Calculated properties

orthorhombic HfNbTi2O8(010) (space group Cmmm), 10.0 Å film by r²SCAN => density of states within about 0.2 eV of the Fermi energy 0.294 states/eV per atom, spin polarization near EF 93.91 %
rhombohedral Ru2Ir2CuAl3(11-20) (space group R-3m), 8.4 Å film by HSE06 => density of states within about 0.2 eV of the Fermi energy 0.492 states/eV per atom